Calculated properties

Sc3C (space group R-3m), (01-12) slab, terminated by Sc over ScC
functional: DFT (r2SCAN)
site-projected magnetic moment of the outermost Sc atoms: 0.18 μB

K3Mn2O8 (space group R-3m), (0001) slab, terminated by K over 3 O
functional: DFT (r2SCAN)
site-projected magnetic moment of the outermost Mn atoms: 0.38 μB

Nb2VSe4 (space group C2/m), (20-1) slab, terminated by Se over Se and Nb
functional: DFT (r2SCAN)
site-projected magnetic moment of the outermost V atoms: 2.16 μB

Mn2CrO5 (space group P-1), (-322) slab, terminated by Mn2CrO5 over Mn2CrO5
functional: DFT (r2SCAN)
site-projected magnetic moment of the outermost Mn atoms: 3.11 μB

L21 Rh2MnSn, (110) slab, terminated by Rh2MnSn over Rh2MnSn
functional: DFT (r2SCAN)
site-projected magnetic moment of the outermost Rh atoms: 0.25 μB
site-projected magnetic moment of the outermost Mn atoms: 4.23 μB

FeV3O8 (space group Cm), (010) slab, terminated by FeV3O8 over FeV3O8
functional: r²SCAN+U
site-projected magnetic moment of the outermost Fe atoms: 3.78 μB

Ba3Cr2WO9 (space group P63/mmc), (10-12) surface, ending in Ba (out of BaO2) over half a plane of Ba, 2 O (out of BaO2), Cr, 2 O, O, Ba, Cr2W2O8, Ba, O, 2 O, Cr and BaO2
functional: r²SCAN+U
site-projected magnetic moment of the outermost Cr atoms: 2.12 μB

SrMnF6 (space group R-3m), (10-10) surface, ending in F over 2 F and SrMn
functional: r²SCAN+U
site-projected magnetic moment of the outermost Mn atoms: 2.49 μB